Simulation summary

compound & symmetry & system & method & remark & result \\
\hline
surface reaction CHCCHC_ads → CCHCC_ads + H_ads on single-crystal Ru(10$\bar{1}$5) & - & - & optB88-vdW//rev-vdW-DF2 & not checked against measurements & ΔE$_{rxn}$ (species adsorbed separately) 0.00 eV \\
a-SiO$_2$/a-InGaZnO$_4$ interface with a nearby oxygen vacancy & - & site with 2 In and 2 Zn neighbors in amorphous InGaZnO$_4$, 6.3 Å away from interface 2 & HSE & one site in one model & total spin magnetization in charge state 0 0.00 Bohr magnetons; d$_{min}$(Zn–Zn) across the vacancy, q = 0 2.66 angstrom \\
Pt & Fm$\bar{3}$m & freestanding nanowire (growth direction [100], diameter 1.01 nm), 21 atoms per unit cell, T = 300 K, transport along the wire axis & r²SCAN on rescaled PBEsol geometries & not checked against measurements & ballistic conductance 11.9 G₀; Sharvin conductance per unit cross section G$_{Sh}$/A 1.13 ×10¹⁵ S/m²; per-area ballistic conductance ratio (G/A)/(G/A)_bulk 0.548; electrical conductivity normalized to the bulk value for the same constant relaxation time 0.323 \\
the reaction AlH3F* → AlH2F* + H* on Al-terminated Al3Ti(110) & - & - & rev-vdW-DF2 & - & r(Al···H) of the scissile bond in the transition structure 2.06 angstrom; imaginary frequency of the transition state (magnitude, rigid slab) 131 cm-1; q$_{ads}$(TS), net Bader charge -1.70 e; ZPVE correction to the forward barrier height -0.03 eV \\
As1 Ga1 & F$\bar{4}$3m & ordered substitutional alloy with Zn occupying 1/8 of the Ga sites, F$\bar{4}$3m Ga$_7$ZnAs$_8$ cell, zero net charge, [111] tensile loading, transverse and shear stresses relaxed & RPBE & not checked against measurements; earlier instabilities weren't tested & ideal tensile strength σ$_{ideal}$ at the first Cauchy stress maximum 9.72 GPa; ε$_{eng}$ at peak tensile stress 15 %; change in ideal tensile strength relative to the pure host 1.6 % \\
corundum (Al$_2$O$_3$) & - & complex formed by a Zn substitutional on Al and a C substitutional on Al, charge 0, C1 symmetry, local vibrational mode: the 2nd highest of 3 & RPBE at r²SCAN's lattice & its lab check passed, but had no case like this & harmonic vibrational wavenumber 1333 cm-1 \\
amorphous SiO$_2$ bearing 4.1 silicon-bound CH$_3$ groups per square nanometer & - & Hf atom (in a molecule with no bond to the surface; bonded to O and 11 C) of intact adsorbed Hf(MeCp)2Me(OMe), surface coverage 0.69 nm⁻² & PBEsol ΔSCF on r²SCAN+rVV10 geometries & its lab check passed, but had no case like this; one small patch, and a learned potential made the glass; its calibration, in a metal, may not carry over; less sure for a transition metal in a compound & E$_B$(Hf 4f7/2) (adsorbate-free surface E$_{vac}$ = 0, calibrated to one experimental line) 19.84 eV \\
N on O's site in amorphous In-Ga-Zn oxide (In:Ga:Zn = 3:1:1) & - & mean over sites & HSE06 (relaxed in HSE06) & a learned potential made the glass; not checked against measurements, and a related check on crystals missed; the RPA puts such levels lower in energy & (+1/−1) charge transition level below the CBM 0.54 eV \\
aqueous oxidation of the Si-Si bond of Si(SiH3)2(OH)-SiH3 (a cluster model of silicon) by H2O2 with F⁻ & - & 3 additional explicit water molecules, 1 M preassociated etchant, stepwise oxidation & ωB97M-V/C-PCM//B3LYP-D4 & this method missed its lab check & ΔG‡ at 25 °C (maximum rise in G from the reactants or any prior minimum) 69.1 kJ/mol; log10 of the Eyring rate constant per bond (s⁻¹) at 25 °C and 1 M preassociated etchant 0.7 \\
P-4m2 Si$_3$Ge with 3.8×10²⁰ As atoms/cm³ occupying 3.12% of the Ge positions & - & long-range-ordered alloy, regularly spaced neutral dopants, constrained to the pristine r2SCAN cell, no SO coupling & r²SCAN & not checked against measurements & number of free electrons donated by each dopant atom 1 \\
gaseous HfCl3(SMe)⁻ & - & doublet, anion of: trichloro(methanethiolato)hafnium & ωB97X-D3(BJ) & - & net Hirshfeld charge on the Hf atom 0.32 e; Hirshfeld atomic charge of each Cl -0.34 e; Hirshfeld charge on the methanethiolato ligand -0.31 e; Hirshfeld spin on Hf 0.80; integrated spin density on each Cl atom (Hirshfeld partitioning) 0.04; Hirshfeld spin population on the methanethiolato ligand 0.09 \\
freestanding Hf$_{0.5}$Zr$_{0.5}$O$_2$ membrane with (110) faces and 6 cation layers, derived from the tetragonal P42/nmc polymorph & - & indices in the a, b, c = 3.6, 3.6, 5.2 Å setting, Hf/Zr alternating plane by plane, after adsorption of 2 HCl per side per 26 Å² cell & PBEsol on r²SCAN+rVV10 geometries & not checked against measurements; it may have no barrier to the lower form; only metastable & E$_{surf}$ (mean of both faces, relative to the crystal and free HCl at 0 K) -0.03 J m⁻²; energy with respect to the bulk monoclinic (P21/c) phase and isolated HCl at 0 K 99.2 meV per cation; total-energy change on adsorption per HCl added to the pristine slab (negative if stabilizing) -1.547 eV \\
Ga1 In1 O4 Zn1 & R3m & Na substitutional on Ga, best-case growth conditions for incorporation, μ_Na = -2.34 eV and μ_Ga = -3.76 eV with the elemental standard states as zero & r²SCAN with HSE06 band edges + a polaron self-interaction correction & not checked against measurements & defect formation energy at the valence band maximum (q = -1) 4.49 eV; E$_{form}$ (E$_F$ at midgap) 2.97 eV \\
He + V system (two neutral atoms in free space) & - & lowest-lying state found, classical elastic scattering, repulsive part of the interaction, vs. relative kinetic energy & scalar-relativistic Hartree-Fock & not checked against measurements & MTCS at 100 eV 1.25 Å²; MTCS at 300 eV 0.576 Å²; MTCS at 1000 eV 0.218 Å²; MTCS at 3000 eV 0.0700 Å² \\
gas-phase reaction Mo(N(CH3)2)4 + SiH3NHSiH3 → Mo(N(SiH3)2)(N(CH3)2)3 + HN(CH3)2 & - & second reactant: a molecular model of an imide bridge; surface modeled: silicon nitride & transition-state theory with Eckart tunneling on PBE0-D3(BJ)//ωB97X-D3(BJ) & not checked against measurements & log10(k$_∞$/cm³ molecule⁻¹ s⁻¹) at 100 °C -21.5; log10(k$_∞$/cm³ molecule⁻¹ s⁻¹) at 200 °C -20.3; log10(k$_∞$/cm³ molecule⁻¹ s⁻¹) at 300 °C -19.5; log10(k$_∞$/cm³ molecule⁻¹ s⁻¹) at 400 °C -18.9 \\
hydrogenated amorphous silicon carbide (SiC:H) with 42% H (modelled as Si40C44H60) & - & one HCl molecule, at one cell's bottleneck, centred 1.48 Å from the nearest atom of the undisturbed glass, closest contact H to H 0.96 Å & transition-state theory on r²SCAN+rVV10 & not checked against measurements; the glass is a bond-switching model; for the intact gas, which may also react with the glass; the gas reacts beyond the saddle; uncertain by an order of magnitude or more; a real film may be far more permeable & log₁₀ gas permeability in mol·m/(m²·s·Pa), that cell, dilute limit, 25 °C -57.0; log₁₀ gas permeability in mol·m/(m²·s·Pa), that cell, dilute limit, 200 °C -41.8; log₁₀ gas permeability in mol·m/(m²·s·Pa), that cell, dilute limit, 400 °C -34.1 \\